- Na3V(AsO4)(CO3) [P21/m]: r²SCAN+U field gradient Vzz (As) -0.80 ×10²¹ V/m², field gradient's asymmetry (As) 0.68, quadrupole coupling size (As) 6.04 MHz, highest NQR line (As) 3.24 MHz
- SrLaRh2O6 [Pmn21]: r²SCAN field gradient Vzz (Sr) -4.72 ×10²¹ V/m², field gradient's asymmetry (Sr) 0.67, quadrupole coupling size (Sr) 34.8 MHz, highest NQR line (Sr) 5.59 MHz, field gradient Vzz (La) -10.8 ×10²¹ V/m², field gradient's asymmetry (La) 0.57